DFT results

| crystal | case | theory | remark | bond dissociation energy at 0 K [eV] |
|---|---|---|---|---|
| gas-phase dissociation i-C4H10 → iBu + H | parent molecule: isobutane | CCSD(T)//ωB97X-D3(BJ) | not checked against measurements | 4.32 |
| gas-phase dissociation Ti(vinyl)Cl3 → Ti(vinyl)Cl2 + Cl | - | B2GP-PLYP-D3(BJ)//ωB97X-D3(BJ) | not checked against measurements | 4.17 |
| gas-phase dissociation SnEtCl2 → SnEtCl + Cl | - | r²SCAN-D4//ωB97X-D3(BJ) | not checked against measurements | 2.84 |
| vapor-phase elimination of atomic F from GeF₂(OH) to give GeF(OH) | - | r²SCAN-D4//ωB97X-D3(BJ) | not checked against measurements | 3.14 |
| gas-phase dissociation GaH3(py) → GaH3 + pyridine | py: pyridine | ωB97M-V//ωB97X-D3(BJ) | not checked against measurements | 0.92 |
| gas-phase dissociation V(NEtMe)3 → V(NEtMe)2 + NEtMe | - | B2GP-PLYP-D3(BJ)//ωB97X-D3(BJ) | not checked against measurements | 3.20 |
| the gas-phase dissociation IrF3(OH) → IrF3 + OH | - | B2GP-PLYP-D3(BJ)//ωB97X-D3(BJ) | not checked against measurements | 3.25 |
| the gas-phase dissociation i-C3F7I → i-C3F7 + I | parent molecule: heptafluoro-2-iodopropane | ωB97M-V//ωB97X-D3(BJ) | not checked against measurements | 2.09 |
| the gas-phase dissociation WO2S → WO2 + S | - | PBE0-D3(BJ)//ωB97X-D3(BJ) | not checked against measurements | 4.50 |
| the gas-phase dissociation TiCl3(O2CH) → TiCl3 + O2CH | - | PBE0-D3(BJ)//ωB97X-D3(BJ) | not checked against measurements | 3.80 |
| vapor-phase elimination of atomic Br from YBr₃ to give YBr₂ | - | B2GP-PLYP-D3(BJ)//ωB97X-D3(BJ) | not checked against measurements | 4.59 |
| the gas-phase dissociation Mo(PhEt)(CO)3 → Mo(CO)3 + PhEt | PhEt: ethylbenzene | r²SCAN-D4//ωB97X-D3(BJ) | not checked against measurements | 2.63 |